DFT results

Mn at the (21-31) twin boundary in hcp Ru (one solute atom per 0.93 nm²) was studied in DFT-r2SCAN (remark: this method missed its lab check), where its segregation energy from a substitutional site in bulk Ru (negative if bound) (most stable site) equals -0.38 eV. In at the coincidence interface of Ru(0001) with β-Si3N4(0001) (one solute atom per 1.58 nm², matched at 25:3 surface cells, rotated by 30°, Si3N4 strained by 2.6% and 2.6%) was studied in DFT-PBEsol (remark: not checked against measurements; an idealized interface, with no sites tried inside the Si3N4), where its segregation energy from a substitutional site in bulk Ru (negative if bound) (most stable site) equals -1.69 eV. Within DFT-r2SCAN, magnesium at the coincidence-lattice interface of ruthenium (0001) with the titanium-terminated (111) face of TiN (one impurity atom per 1.01 nm², near-coincidence match of 16:13 surface cells, in-plane rotation 13.9°, misfit accommodated by straining TiN 0.3% and 0.3%) (remark: not checked against measurements; an idealized interface, with no sites tried inside the TiN) is found to have a segregation energy from a substitutional site in bulk Ru (negative if bound) (most stable site) of -0.34 eV. Nb solute at the Ru(0001)∥bcc-Ta(110) CSL interface (area per solute 0.76 nm², surface cell ratio 6:5, relative rotation 19.5°, residual Ta strain 0.2% / -1.8%) was studied in RPBE (remark: not checked against measurements; an idealized interface, with no sites tried inside the Ta), where its segregation energy from a substitutional site in bulk Ru (negative if bound) (most stable site) equals -0.17 eV.